DFT results

Ni2CoSe4 (No. 2) | r2SCAN | mean net atomic charge of Ni from Bader analysis: 0.48 e | mean net atomic charge of Co from Bader analysis: 0.57 e | mean net atomic charge of Se from Bader analysis: -0.38 e
Ta4MoS10 (No. 8) | r²SCAN+rVV10 | mean net atomic charge of Ta from Bader analysis: 1.88 e | mean net atomic charge of Mo from Bader analysis: 1.25 e | mean net atomic charge of S from Bader analysis: -0.88 e
LaY3S6 (No. 11) | r2SCAN | mean net atomic charge of La from Bader analysis: 1.94 e | mean net atomic charge of Y from Bader analysis: 2.05 e | mean net atomic charge of S from Bader analysis: -1.35 e
MnAu3Ga (No. 63) | r2SCAN | mean net atomic charge of Mn from Bader analysis: 1.03 e | mean net atomic charge of Au from Bader analysis: -0.56 e | mean net atomic charge of Ga from Bader analysis: 0.65 e
Cs4Mg3H10 (No. 64) | r2SCAN | mean net atomic charge of Cs from Bader analysis: 0.78 e | mean net atomic charge of Mg from Bader analysis: 1.65 e | mean net atomic charge of H from Bader analysis: -0.81 e
Na4CuAuAs2 (No. 12) | r2SCAN | mean net atomic charge of Na from Bader analysis: 0.82 e | mean net atomic charge of Cu from Bader analysis: -0.05 e | mean net atomic charge of Au from Bader analysis: -0.73 e | mean net atomic charge of As from Bader analysis: -1.24 e
K3Cu3P2 (No. 166) | r2SCAN | mean net atomic charge of K from Bader analysis: 0.76 e | mean net atomic charge of Cu from Bader analysis: 0.00 e | mean net atomic charge of P from Bader analysis: -1.14 e
Y8RhZn2 (No. 12) | r2SCAN | mean net atomic charge of Y from Bader analysis: 1.05 e | mean net atomic charge of Rh from Bader analysis: -3.40 e | mean net atomic charge of Zn from Bader analysis: -2.50 e
Fe2Pt (C2/m) | r2SCAN | mean net atomic charge of Fe from Bader analysis: 0.53 e | mean net atomic charge of Pt from Bader analysis: -1.05 e
Eu2PI (No. 166) | r²SCAN+rVV10 | mean net atomic charge of Eu from Bader analysis: 1.37 e | mean net atomic charge of P from Bader analysis: -1.91 e | mean net atomic charge of I from Bader analysis: -0.84 e
Sn2Se2S (No. 71) | r²SCAN+rVV10 | mean net atomic charge of Sn from Bader analysis: 1.19 e | mean net atomic charge of Se from Bader analysis: -0.74 e | mean net atomic charge of S from Bader analysis: -0.90 e
PuPdIn (No. 194) | r2SCAN | mean net atomic charge of Pu from Bader analysis: 0.94 e | mean net atomic charge of Pd from Bader analysis: -0.96 e | mean net atomic charge of In from Bader analysis: 0.02 e